Q: What does transition-state theory on optB88-vdW//r²SCAN+rVV10 give for the reaction MoO2Cl2 → MoO2Cl* + Cl* at a full inhibitor layer of acetylacetone (enol) (bound by Hacac + OH* → C5H7O2* + H2O; 2.8 per nm²) on w-CoO(0001) with a bridging OH density of 5.7 × 10¹⁴ cm⁻² (Co native oxide model) (supercell area 1.40 nm², p_gas = 10 Pa) (remark: not checked against measurements; a lower path may exist; from a constrained structure, not a true saddle; its electronic state is in doubt; the top may be a constrained point on the way into the layer; this method nearly closes the oxide's gap; with estimated vibrations)?
A: The log10 of the forward rate constant from the adsorbed state (s⁻¹) at 400 °C is -0.2.

Q: What does optB88-vdW//r²SCAN+rVV10 give for the reaction [C4H9S]* + MoCl5 → Cl* + [C4H9S]MoCl4 at a full inhibitor layer of butanethiol (bound by BuSH + OH* → C4H9S* + H2O; 3.8 per nm²) on disordered RuO2 layer on Ru(0001), with 3.8 OH per nm² (a model of ruthenium's native oxide) (1.57 nm² supercell) (remark: not checked against measurements; an unconfirmed saddle; its electronic state is in doubt; one patch of a glass that a learned potential made)?
A: The transition-state energy relative to the separated reactants is -1.13 eV.

Q: What does transition-state theory on rev-vdW-DF2//r²SCAN+rVV10 give for the reaction HfCl4 → HfCl3* + Cl* (opening one of the surface's Si-O bonds) on α-cristobalite SiO2(101) with 4.9 OCH3 per nm² (1.63 nm² cell, gas at 10 Pa) (remark: this method missed its lab check on sticking probabilities; a higher saddle may lie on the way; with estimated vibrations)?
A: The log10 of the forward rate constant from the adsorbed state (s⁻¹) at 250 °C is -4.9.

Q: What does transition-state theory on r²SCAN+rVV10 give for the reaction Hf(NMe2)4 → C8H23HfN4* + H* (by C-H scission; Hf(NMe2)4 = tetrakis(dimethylamido)hafnium) at a full inhibitor layer of (dimethylamino)trimethylsilane (bound by SiMe3(NMe2) → SiC4H12N* + CH3*; 1.1 per nm²) on bare WC(0001), ending in W (0.88 nm² cell, gas at 10 Pa) (remark: not checked against measurements; from a constrained structure, not a true saddle; with estimated vibrations)?
A: The Arrhenius activation energy of the surface reaction starting from the adsorbed state at 250 °C is 0.48 eV, the base-10 logarithm of the Arrhenius A factor for reaction from the adsorbed precursor state in s⁻¹ at 250 °C is 8.3, the log10 of the forward rate constant from the adsorbed state (s⁻¹) at 250 °C is 3.7 and the log10 of the reactive sticking probability at 250 °C is -6.7.

Q: What does transition-state theory on optB88-vdW//r²SCAN+rVV10 give for the reaction [C4H7O2]* + Ru(EtCp)2 → EtCp* + [C4H7O2]Ru(EtCp)* (Ru(EtCp)2 = bis(ethylcyclopentadienyl)ruthenium) at a full inhibitor layer of butanoic acid (bound by nPrCOOH → C4H7O2* + ½ H2; 5.6 per nm²) on TiN (100), bare (supercell area 1.78 nm², p_gas = 10 Pa) (remark: not checked against measurements; from a constrained structure, not a true saddle; with estimated vibrations)?
A: The log10 of the forward rate constant from the adsorbed state (s⁻¹) at 250 °C is -63.6.

Q: What does transition-state theory on optB88-vdW//r²SCAN+rVV10 give for H2 adsorbed on amorphous Ta2O5 with 4.7 OH per nm², carrying the product of O-H* + Mo(NMe2)4 → O-Mo(NMe2)3* + HNMe2 (with further changes of bonds) (1.27 nm² cell) (remark: not checked against measurements; one patch of a glass that a learned potential made; the precursor's own reaction is doubtful; the slab has a lower form)?
A: The Arrhenius Ea for molecular desorption at 250 °C is 0.08 eV, the log10 of the molecular desorption rate constant in s⁻¹ at 150 °C is 12.5, the log10 of the molecular desorption rate constant in s⁻¹ at 250 °C is 12.7, the log10 of the molecular desorption rate constant in s⁻¹ at 350 °C is 12.8 and the log10 of the molecular desorption rate constant in s⁻¹ at 450 °C is 12.9.

Q: What does transition-state theory on optB88-vdW//r²SCAN+rVV10 give for the reaction Ru(tmm)(CO)3 → Ru(tmm)(CO)2* + CO (Ru(tmm)(CO)3 = tricarbonyl(trimethylenemethane)ruthenium) on monoclinic HfO2(001) after amination to coverages of 3.8 nm⁻² bridging NH2 and 3.8 nm⁻² bridging OH (supercell area 1.06 nm², p_gas = 10 Pa) (remark: r2SCAN+rVV10 missed its lab check on sticking probabilities; a lower path may exist; a lower, reacted state exists; the slab has a lower form)?
A: The Arrhenius activation energy of the surface reaction starting from the adsorbed state at 250 °C is 1.57 eV, the log10 of the forward rate constant from the adsorbed state (s⁻¹) at 250 °C is -1.4, the common logarithm of the rate coefficient for the reverse process (per second) at 250 °C is 9.5 and the log10 of the reactive sticking probability at 250 °C is -13.1.

Q: What does optB88-vdW//r²SCAN+rVV10 give for tricarbonyl(trimethylenemethane)ruthenium adsorbed on a full inhibitor layer of octylphosphonic acid (bound by OctPO3H2 → PC8H18O3* + ½ H2; 5.4 per nm²) on bare copper(111) (1.48 nm² supercell) (remark: not checked against measurements)?
A: The energy of molecular adsorption, with negative values meaning bound is -0.44 eV.

Q: What does transition-state theory on r²SCAN+rVV10 give for MoCl5 adsorbed on a full inhibitor layer of trimethoxy(propyl)silane (bound by Si(nPr)(OMe)3 → SiC6H15O3* + ½ H2; 1.4 per nm²), less one molecule per cell, on bare cobalt(0001) (1.47 nm² supercell) (remark: not checked against measurements; with estimated vibrations)?
A: The Arrhenius Ea for molecular desorption at 400 °C is 4.78 eV, the log10 of the pre-exponential factor for molecular desorption in s⁻¹ at 400 °C is 17.9, the log10 of the molecular desorption rate constant in s⁻¹ at 250 °C is -28.2, the log10 of the molecular desorption rate constant in s⁻¹ at 400 °C is -17.9 and the log10 of the molecular desorption rate constant in s⁻¹ at 550 °C is -11.4.

Task: estimate the transition-state theory on optB88-vdW//r²SCAN+rVV10 result for tetrakis(tert-butoxo)hafnium adsorbed on a-Al2O3 with 7.2 F/nm² (2.22 nm² supercell) (remark: not checked against measurements; includes a rearrangement of the surface; one patch of a glass that a learned potential made; the slab has a lower form).
Answer: Arrhenius Ea for molecular desorption at 250 °C 2.68 eV, log10 of the molecular desorption rate constant in s⁻¹ at 150 °C -8.3, log10 of the molecular desorption rate constant in s⁻¹ at 250 °C -2.2, log10 of the molecular desorption rate constant in s⁻¹ at 350 °C 2.0 and log10 of the molecular desorption rate constant in s⁻¹ at 450 °C 4.9

Q: What does r²SCAN+rVV10 give for tris(tert-butoxy)(hydroxy)silane adsorbed on a full inhibitor layer of (dimethylamino)trimethylsilane (bound by SiMe3(NMe2) → SiC5H14N* + ½ H2; 2.0 per nm²) on bare Mo(110) (1.54 nm² cell)?
A: The minimum H(molecule)–C(inhibitor) distance is 2.34 Å, the precursor Si height relative to the top of the undisturbed layer (highest heavy atom) is 1.7 Å and the net Bader charge of the adsorbed molecule is -0.02 e.

Task: estimate the transition-state theory on rev-vdW-DF2//r²SCAN+rVV10 result for the reaction O-H* + RuO4 → O-RuO3(OH)* on GaN(0001), with OH on three in four of the top Ga atoms and H2O on the rest (1.05 nm² cell, gas at 10 Pa) (remark: this method missed its lab check on sticking probabilities; a higher saddle may lie on the way; a lower path may exist; other bonds change too; the polar slab has an unscreened field; the slab has a lower form).
Answer: Arrhenius activation energy of the surface reaction starting from the adsorbed state at 250 °C 0.86 eV, log10 of the forward rate constant from the adsorbed state (s⁻¹) at 250 °C 2.5, common logarithm of the rate coefficient for the reverse process (per second) at 250 °C 11.1 and log10 of forward reaction events per site per second at 250 °C, disregarding the reverse reaction -6.8

Q: What does transition-state theory on optB88-vdW//r²SCAN+rVV10 give for the reaction Hf(NMe2)4 → C8H23HfN4* + H* (by C-H scission; Hf(NMe2)4 = tetrakis(dimethylamido)hafnium) at a full inhibitor layer of dichlorodimethylsilane (bound by SiMe2Cl2 → SiC2H6* + 2 Cl*; 2.0 per nm²) on bare tungsten(110) (supercell area 1.48 nm², p_gas = 10 Pa) (remark: not checked against measurements; the inhibitors move aside, over an unknown barrier; with estimated vibrations)?
A: The Arrhenius activation energy of the surface reaction starting from the adsorbed state at 250 °C is 0.38 eV, the log10 of the forward rate constant from the adsorbed state (s⁻¹) at 250 °C is 4.8, the common logarithm of the rate coefficient for the reverse process (per second) at 250 °C is 7.9 and the log10 of the reactive sticking probability at 250 °C is -6.5.

Q: What does transition-state theory on r²SCAN+rVV10 give for tricarbonyl(trimethylenemethane)ruthenium adsorbed on a full inhibitor layer of butanoic acid (bound by nPrCOOH → C4H7O2* + ½ H2; 6.3 per nm²), less one molecule per cell, on bare Ru(0001) (1.57 nm² cell, gas at 10 Pa) (remark: not checked against measurements; with estimated vibrations)?
A: The log10 θ_mol,eq (fractional, non-reactive) at 250 °C is -10.8.

Task: estimate the transition-state theory on HSE06-D3(BJ)//r²SCAN+rVV10 result for the reaction Mo(PhEt)2 → Mo(PhEt)* + PhEt (Mo(PhEt)2 = bis(ethylbenzene)molybdenum) on H-passivated 4H-SiC(0001) with one H atom per top-layer Si (supercell area 0.98 nm², p_gas = 10 Pa) (remark: r2SCAN+rVV10 missed its lab check on sticking probabilities; a lower path may exist; on the hexagonally stacked one of this polytype's two terraces).
Answer: common logarithm of the rate coefficient for the reverse process (per second) at 250 °C 8.4

Task: estimate the r²SCAN+rVV10 result for the reaction MoCl5 → MoCl4* + Cl* at a full inhibitor layer of butanethiol (bound by BuSH + OH* → C4H9S* + H2O; 5.8 per nm²), less one molecule per cell, on hydroxylated h-La2O3(0001) with 10.0 OH nm⁻² (1.20 nm² supercell) (remark: not checked against measurements; other bonds change too; the inhibitors move aside, over an unknown barrier; the slab has a lower form; the surface has many forms, and lower ones may exist).
Answer: reaction energy to the adsorbed products, relative to the separated reactants -0.39 eV